DFT results

[ωB97M-V/SMD//B3LYP-D4] the second intermediate in the aqueous oxidation of the Si-Si bond of Si(OH)3-SiH3 (a cluster model of silicon) by H2O2, 3 further explicit waters, etchant at 1 mol/L, multistep oxidation; at this point: adduct: Si-Si Wiberg bond order (bond to the leaving group) = 0.88, intrinsic atomic orbital charge on the central Si = 1.49 e, intrinsic atomic orbital charge on the leaving Si = 0.31 e
[ωB97M-V/SMD//B3LYP-D4] first intermediate in the aqueous cleavage of the Si-Si bond of SiF2-Si on an edge of a ten-atom cage cut from silicon and capped with H, as on a (100) face (a cluster model of silicon) by water, 3 further explicit waters, in pure water, associative path; at this point: adduct: Si-Si Wiberg bond order (bond to the leaving group) = 0.89, intrinsic atomic orbital charge on the central Si = 1.22 e, intrinsic atomic orbital charge on the leaving Si = -0.04 e, Si-O Wiberg bond order (new bond) = 0.67
[ωB97M-V/SMD//B3LYP-D4] the second intermediate in the aqueous oxidation of the Si-Si bond of SiH2(OH)-SiH2PH2 (a cluster model of phosphorus-doped silicon) by H2O2, 3 further explicit waters, etchant at 1 mol/L, multistep oxidation; at this point: adduct: Si-Si Wiberg bond order (bond to the leaving group) = 0.95, intrinsic atomic orbital charge on the central Si = 0.80 e, intrinsic atomic orbital charge on the leaving Si = 0.34 e
[ωB97M-V/SMD//B3LYP-D4] first transition state in the aqueous cleavage of the Si-Si bond of Si(OH)3-SiH3 (a cluster model of silicon) by HF with acetic acid, 3 further explicit waters, etchant at 1 mol/L, its parts already together, associative path; at this point: Si-F forms: Si-Si Wiberg bond order (bond to the leaving group) = 0.91, intrinsic atomic orbital charge on the central Si = 1.51 e, intrinsic atomic orbital charge on the leaving Si = 0.33 e, Si-F Wiberg bond order (forming bond) = 0.16
[ωB97M-V/SMD//B3LYP-D4] the second transition state in the aqueous cleavage of the Si-Si bond of Si(OH)2-Si on an edge of a ten-atom cage cut from silicon and capped with H, as on a (100) face (a cluster model of silicon) by HF, 3 further explicit waters, etchant at 1 mol/L, associative path; at this point: Si-Si breaks (remark: the vibrations don't confirm a saddle): Si-Si Wiberg bond order (bond to the leaving group) = 0.24, intrinsic atomic orbital charge on the central Si = 1.52 e, intrinsic atomic orbital charge on the leaving Si = -0.40 e
[ωB97M-V/SMD//B3LYP-D4] first transition state in the aqueous oxidation of the Si-Si bond of SiF2-Si on an edge of a ten-atom cage cut from silicon and capped with H, as on a (100) face (a cluster model of silicon) by H2O2, 3 further explicit waters, etchant at 1 mol/L, multistep oxidation; at this point: Si-O forms and H transfer: Si-Si Wiberg bond order (bond to the leaving group) = 0.90, intrinsic atomic orbital charge on the central Si = 1.19 e, intrinsic atomic orbital charge on the leaving Si = -0.04 e, Si-O Wiberg bond order (forming bond) = 0.35
[ωB97M-V/SMD//B3LYP-D4] second transition state in the aqueous cleavage of the Si-Si bond of Si(OH)3-SiH3 (a cluster model of silicon) by F⁻, 1 further explicit water, etchant at 1 mol/L, associative path; at this point: Si-Si breaks and H transfer: Si-Si Wiberg bond order (bond to the leaving group) = 0.20, intrinsic atomic orbital charge on the central Si = 1.93 e, intrinsic atomic orbital charge on the leaving Si = -0.28 e
[ωB97M-V/SMD//B3LYP-D4] the first transition state in the aqueous cleavage of the Si-Si bond of Si(SiH3)(CH3)(OH)-SiH3 (a cluster model of silicon with carbon) by F⁻, 3 further explicit waters, etchant at 1 mol/L, associative path; at this point: Si-F forms: Si-Si Wiberg bond order (bond to the leaving group) = 0.92, intrinsic atomic orbital charge on the central Si = 1.00 e, intrinsic atomic orbital charge on the leaving Si = 0.34 e, Si-F Wiberg bond order (forming bond) = 0.22
[ωB97M-V/SMD//B3LYP-D4] the first intermediate in the aqueous cleavage of the Si-Si bond of SiF-Si at a corner of a ten-atom cage cut from silicon and capped with H, as on a (111) face (a cluster model of silicon) by F⁻, 3 further explicit waters, etchant at 1 mol/L, associative path; at this point: adduct: Si-Si Wiberg bond order (bond to the leaving group) = 0.92, intrinsic atomic orbital charge on the central Si = 0.83 e, intrinsic atomic orbital charge on the leaving Si = 0.16 e
[ωB97M-V/SMD//B3LYP-D4] first transition state in the aqueous cleavage of the Si-Si bond of SiH(SiH3)(OH)-SiH3 (a cluster model of silicon) by HF2⁻, 3 further explicit waters, etchant at 1 mol/L, associative path; at this point: Si-F forms and 2 H transfers: Si-Si Wiberg bond order (bond to the leaving group) = 0.89, intrinsic atomic orbital charge on the central Si = 0.79 e, intrinsic atomic orbital charge on the leaving Si = 0.26 e, Si-F Wiberg bond order (forming bond) = 0.19
[ωB97M-V/SMD//B3LYP-D4] the first transition state in the aqueous oxidation of the Si-Si bond of SiH2(OH)-Si(SiH3)(GeH3)2 (a cluster model of SiGe) by HO2⁻, 3 further explicit waters, etchant at 1 mol/L, multistep oxidation; at this point: Si-O forms: Si-Si Wiberg bond order (bond to the leaving group) = 0.91, intrinsic atomic orbital charge on the central Si = 0.92 e, intrinsic atomic orbital charge on the leaving Si = -0.13 e, Si-O Wiberg bond order (forming bond) = 0.17
[ωB97M-V/SMD//B3LYP-D4] the second transition state in the aqueous cleavage of the Si-Si bond of Si(SiH3)(OH)2-SiH3 (a cluster model of silicon) by H2F3⁻, 3 further explicit waters, etchant at 1 mol/L, associative path; at this point: Si-Si breaks and 4 H transfers: Si-Si Wiberg bond order (bond to the leaving group) = 0.07, intrinsic atomic orbital charge on the central Si = 1.56 e, intrinsic atomic orbital charge on the leaving Si = -0.29 e
[ωB97M-V/SMD//B3LYP-D4] intermediate in the aqueous oxidation of the Si-Si bond of Si(OH)2-Si on an edge of a ten-atom cage cut from silicon and capped with H, as on a (100) face (a cluster model of silicon) by HO2⁻, 3 further explicit waters, etchant at 1 mol/L, multistep oxidation; at this point: adduct: Si-Si Wiberg bond order (bond to the leaving group) = 0.82, intrinsic atomic orbital charge on the central Si = 1.16 e, intrinsic atomic orbital charge on the leaving Si = -0.04 e
[ωB97M-V/SMD//B3LYP-D4] first transition state in the aqueous oxidation of the Si-Si bond of Si(SiH3)F2-SiH3 (a cluster model of silicon) by Cl2, 3 further explicit waters, etchant at 1 mol/L, multistep oxidation; at this point: Si-O forms and H transfer: Si-Si Wiberg bond order (bond to the leaving group) = 0.90, intrinsic atomic orbital charge on the central Si = 1.18 e, intrinsic atomic orbital charge on the leaving Si = 0.29 e, Si-O Wiberg bond order (forming bond) = 0.38
[ωB97M-V/SMD//B3LYP-D4] second transition state in the aqueous oxidation of the Si-Si bond of Si(SiH3)F2-SiH3 (a cluster model of silicon) by H2O2 with H3O⁺, 3 further explicit waters, etchant at 1 mol/L, its parts already together, multistep oxidation; at this point: Si-O forms, Si-Si breaks, O-O breaks and H transfer: Si-Si Wiberg bond order (bond to the leaving group) = 0.73, intrinsic atomic orbital charge on the central Si = 1.28 e, intrinsic atomic orbital charge on the leaving Si = 0.27 e
[ωB97M-V/SMD//B3LYP-D4] second transition state in the aqueous oxidation of the Si-Si bond of Si(OH)2-Si on an edge of a ten-atom cage cut from silicon and capped with H, as on a (100) face (a cluster model of silicon) by HO2⁻, 3 further explicit waters, etchant at 1 mol/L, multistep oxidation; at this point: Si-O forms, Si-Si breaks, O-O breaks and H transfer: Si-Si Wiberg bond order (bond to the leaving group) = 0.58, intrinsic atomic orbital charge on the central Si = 1.31 e, intrinsic atomic orbital charge on the leaving Si = -0.10 e
[ωB97M-V/SMD//B3LYP-D4] first transition state in the aqueous cleavage of the Si-Si bond of SiH(GeH3)(SiH3)-SiH3 (a cluster model of SiGe) by F⁻, 3 further explicit waters, etchant at 1 mol/L, associative path; at this point: Si-F forms: Si-Si Wiberg bond order (bond to the leaving group) = 0.98, intrinsic atomic orbital charge on the central Si = 0.28 e, intrinsic atomic orbital charge on the leaving Si = 0.38 e, Si-F Wiberg bond order (forming bond) = 0.18
[ωB97M-V/SMD//B3LYP-D4] intermediate in the aqueous cleavage of the Si-Si bond of SiHF-Si on an edge of a ten-atom cage cut from silicon and capped with H, as on a (100) face (a cluster model of silicon) by HF2⁻, 3 further explicit waters, etchant at 1 mol/L, associative path; at this point: adduct: Si-Si Wiberg bond order (bond to the leaving group) = 0.94, intrinsic atomic orbital charge on the central Si = 0.84 e, intrinsic atomic orbital charge on the leaving Si = 0.00 e
[ωB97M-V/SMD//B3LYP-D4] intermediate in the aqueous oxidation of the Si-Si bond of SiH(SiH3)F-SiH3 (a cluster model of silicon) by H2O2, 3 further explicit waters, etchant at 1 mol/L, multistep oxidation; at this point: adduct: Si-Si Wiberg bond order (bond to the leaving group) = 0.95, intrinsic atomic orbital charge on the central Si = 0.76 e, intrinsic atomic orbital charge on the leaving Si = 0.34 e, Si-O Wiberg bond order (new bond) = 0.40
[ωB97M-V/SMD//B3LYP-D4] second transition state in the aqueous cleavage of the Si-Si bond of Si(SiH3)2F-SiH3 (a cluster model of silicon) by HF2⁻, 3 further explicit waters, etchant at 1 mol/L, associative path; at this point: Si-F forms, Si-Si breaks and 2 H transfers: Si-Si Wiberg bond order (bond to the leaving group) = 0.06, intrinsic atomic orbital charge on the central Si = 1.13 e, intrinsic atomic orbital charge on the leaving Si = -0.26 e, Si-F Wiberg bond order (forming bond) = 0.06
[ωB97M-V/SMD//B3LYP-D4] first intermediate in the aqueous cleavage of the Si-Si bond of SiH2(OH)-SiH(SiH3)2 (a cluster model of silicon) by HF2⁻, 3 further explicit waters, etchant at 1 mol/L, associative path; at this point: adduct: Si-Si Wiberg bond order (bond to the leaving group) = 0.92, intrinsic atomic orbital charge on the central Si = 0.95 e, intrinsic atomic orbital charge on the leaving Si = -0.05 e, Si-F Wiberg bond order (new bond) = 0.41
[ωB97M-V/SMD//B3LYP-D4] transition state in the aqueous oxidation of the Si-Si bond of Si(SiH3)(SnH3)(OH)-SiH3 (a cluster model of SiGeSn) by H2O2, 3 further explicit waters, etchant at 1 mol/L, one-step oxidation; at this point: 2 Si-O bonds form, Si-Si breaks, O-O breaks and 4 H transfers (remark: probably too high, as this functional overestimates saddles with a long O-O bond): Si-Si Wiberg bond order (bond to the leaving group) = 0.70, intrinsic atomic orbital charge on the central Si = 0.52 e, intrinsic atomic orbital charge on the leaving Si = 0.51 e, Si-O Wiberg bond order (forming bond) = 0.16
[ωB97M-V/SMD//B3LYP-D4] second transition state in the aqueous cleavage of the Si-Si bond of Si(OH)-Si at a corner of a ten-atom cage cut from silicon and capped with H, as on a (111) face (a cluster model of silicon) by water, 3 further explicit waters, in pure water, associative path; at this point: Si-Si breaks (remark: the vibrations don't confirm a saddle): Si-Si Wiberg bond order (bond to the leaving group) = 0.04, intrinsic atomic orbital charge on the central Si = 1.06 e, intrinsic atomic orbital charge on the leaving Si = -0.32 e
[ωB97M-V/SMD//B3LYP-D4] the first intermediate in the aqueous cleavage of the Si-Si bond of SiH2(OH)-SiF3 (a cluster model of silicon) by HF2⁻, 3 further explicit waters, etchant at 1 mol/L, associative path; at this point: adduct: Si-Si Wiberg bond order (bond to the leaving group) = 0.74, intrinsic atomic orbital charge on the central Si = 1.03 e, intrinsic atomic orbital charge on the leaving Si = 1.44 e, Si-F Wiberg bond order (new bond) = 0.40
[ωB97M-V/SMD//B3LYP-D4] second transition state in the aqueous cleavage of the Si-Si bond of SiF3-SiH3 (a cluster model of silicon) by OH⁻, 3 further explicit waters, etchant at 1 mol/L, associative path; at this point: 2 H transfers: Si-Si Wiberg bond order (bond to the leaving group) = 0.90, intrinsic atomic orbital charge on the central Si = 1.65 e, intrinsic atomic orbital charge on the leaving Si = 0.29 e
[ωB97M-V/SMD//B3LYP-D4] intermediate in the aqueous oxidation of the Si-Si bond of Si(GeH3)2(OH)-SiH3 (a cluster model of SiGe) by peracetic acid, 3 further explicit waters, etchant at 1 mol/L, multistep oxidation; at this point: adduct: Si-Si Wiberg bond order (bond to the leaving group) = 0.93, intrinsic atomic orbital charge on the central Si = 0.75 e, intrinsic atomic orbital charge on the leaving Si = 0.34 e
[ωB97M-V/SMD//B3LYP-D4] the second transition state in the aqueous cleavage of the Si-Si bond of Si(OH)3-SiH2BH3⁻ (a cluster model of boron-doped silicon) by F⁻, 3 further explicit waters, etchant at 1 mol/L, associative path; at this point: Si-Si breaks and H transfer (remark: continuum solvation is poor at so high a charge): Si-Si Wiberg bond order (bond to the leaving group) = 0.20, intrinsic atomic orbital charge on the central Si = 1.90 e, intrinsic atomic orbital charge on the leaving Si = -0.28 e
[ωB97M-V/SMD//B3LYP-D4] first transition state in the aqueous cleavage of the Si-Si bond of Si(OH)3-SiH3 (a cluster model of silicon) by F⁻, 1 further explicit water, etchant at 1 mol/L, associative path; at this point: Si-F forms: Si-Si Wiberg bond order (bond to the leaving group) = 0.89, intrinsic atomic orbital charge on the central Si = 1.54 e, intrinsic atomic orbital charge on the leaving Si = 0.30 e, Si-F Wiberg bond order (forming bond) = 0.19
[ωB97M-V/SMD//B3LYP-D4] first transition state in the aqueous oxidation of the Si-Si bond of SiH2(OH)-Si(OH)3 (a cluster model of silicon) by peracetic acid, 3 further explicit waters, etchant at 1 mol/L, multistep oxidation; at this point: Si-O forms: Si-Si Wiberg bond order (bond to the leaving group) = 0.86, intrinsic atomic orbital charge on the central Si = 0.74 e, intrinsic atomic orbital charge on the leaving Si = 1.49 e
[ωB97M-V/SMD//B3LYP-D4] second transition state in the aqueous cleavage of the Si-Si bond of Si(OSiH3)(SiH3)(OH)-SiH3 (a cluster model of silicon with oxygen) by HF, 3 further explicit waters, etchant at 1 mol/L, associative path; at this point: Si-Si breaks and 3 H transfers: Si-Si Wiberg bond order (bond to the leaving group) = 0.13, intrinsic atomic orbital charge on the central Si = 1.52 e, intrinsic atomic orbital charge on the leaving Si = -0.28 e
[ωB97M-V/SMD//B3LYP-D4] second transition state in the aqueous cleavage of the Si-Si bond of Si(SiH3)F2-SiH3 (a cluster model of silicon) by NH3, 3 further explicit waters, etchant at 1 mol/L, associative path; at this point: Si-Si breaks: Si-Si Wiberg bond order (bond to the leaving group) = 0.22, intrinsic atomic orbital charge on the central Si = 1.48 e, intrinsic atomic orbital charge on the leaving Si = -0.22 e
[ωB97M-V/SMD//B3LYP-D4] second transition state in the aqueous oxidation of the Si-Si bond of SiH2F-SiH3 (a cluster model of silicon) by peracetic acid, 3 further explicit waters, etchant at 1 mol/L, multistep oxidation; at this point: Si-O forms, Si-Si breaks, O-O breaks and 2 H transfers: Si-Si Wiberg bond order (bond to the leaving group) = 0.71, intrinsic atomic orbital charge on the central Si = 1.05 e, intrinsic atomic orbital charge on the leaving Si = 0.35 e